r2SCAN+rVV10 predicts that Cs2LiNbS4 (space group P-1) has an average Bader volume per Cs atom of 38.3 Å^3, an average Bader volume per Li atom of 3.8 Å^3, an average Bader volume per Nb atom of 14.4 Å^3 and an average Bader volume per S atom of 37.1 Å^3.

DFT-r2SCAN gives BiPbPd2 (space group Cm, No. 8) a cell volume per atom of 21.2 Å^3/atom.

DFT-HSE06 gives RuKCs2Cl6 (space group Fm-3m, No. 225) a max abs(m) in Ru atomic spheres of 0.76 Bohr magnetons.

DFT-r2SCAN predicts that Sc2As (space group P-62m) has a NN Sc–As separation of 2.70 Å.

DFT-r2SCAN gives Pu2NpCa3N6 (space group C2/m, No. 12) a theoretical band-gap energy (incl. SOC) of 0.00 eV.

DFT-r2SCAN gives Hf5MnRu4 (space group P4/mmm) a mean atomic spin moment of manganese including its induced spin density of 0.19 Bohr magnetons.

DFT-r2SCAN predicts that Zn3AgCa2 (space group Fmmm, No. 69) has a cell volume per atom of 22.1 Å^3/atom.

DFT-r2SCAN predicts that TiMn2Sb (space group Fm-3m, No. 225) has a reflectance (λ = 450 nm) of 51 %, a reflectance (λ = 550 nm) of 55 %, a reflectance (λ = 633 nm) of 56 % and a reflectance (λ = 650 nm) of 55 %.

r2SCAN+SOC gives Li4P4O8N4H4·4H2O (space group P-1, No. 2) a spin-orbit-induced spin splitting in the valence band of 0.00 meV, a valence-band spin-splitting constant of 0.00 eV Å, a conduction-band spin splitting Δ_c of 0.00 meV and a conduction-band spin-splitting constant α of 0.00 eV Å.

DFT-r2SCAN gives Pd2SrBaP2 (space group P-3m1, No. 164) an elastic stiffness constant C11 of 142 GPa, an elastic stiffness constant C12 of 78.3 GPa, an elastic stiffness constant C13 of 39.0 GPa, an elastic stiffness constant C33 of 111 GPa, an elastic stiffness constant C44 of 31.5 GPa and an elastic stiffness constant C14 of 3.1 GPa.

DFT-r2SCAN gives SnAuPdRh (space group Pmmm, No. 47) a PDOS(E_F) of rhodium 4d orbitals per eV per atom of Rh of 0.66, a PDOS(E_F) of palladium 4d orbitals per eV per atom of Pd of 0.20, a PDOS(E_F) of gold 5d orbitals per eV per atom of Au of 0.11, a PDOS(E_F) of tin 5s orbitals per eV per atom of Sn of 0.040 and a PDOS(E_F) of tin 5p orbitals per eV per atom of Sn of 0.088.

DFT-r2SCAN gives AuCuSb (space group P4/nmm, No. 129) an imaginary part of the interband dielectric function at 3 eV of 11 and an imaginary part of the interband dielectric function at 5 eV of 5.2.

r2SCAN+rVV10 predicts that K4CePu3S8 (space group R-3m) has a K 3p orbital occupancy per atom of 6.0, an occupied K 3p band centre relative to the VBM of -14.53 eV, a Ce 5d orbital occupancy per atom of 1.7, a Ce 4f orbital occupancy per atom of 1.2, an occupied Ce 4f band centre relative to the VBM of -0.31 eV and a Pu 6d orbital occupancy per atom of 2.0.

DFT-r2SCAN predicts that MnNaP (space group P4/nmm, No. 129) has an average Bader volume per Na atom of 9.8 Å^3, an average Bader volume per Mn atom of 13.1 Å^3 and an average Bader volume per P atom of 33.2 Å^3.

DFT-r2SCAN predicts that MnNb2Hf (space group Immm, No. 71) has a theoretical band-gap energy (incl. SOC) of 0.00 eV.

DFT-r2SCAN gives AuPt2W (space group P4/mmm, No. 123) an imaginary part of the interband dielectric function at 0.5 eV of 88, an imaginary part of the interband dielectric function at 0.75 eV of 56, an imaginary part of the interband dielectric function at 1 eV of 46, an imaginary part of the interband dielectric function at 1.25 eV of 31, an imaginary part of the interband dielectric function at 1.5 eV of 28 and an imaginary part of the interband dielectric function at 2 eV of 25.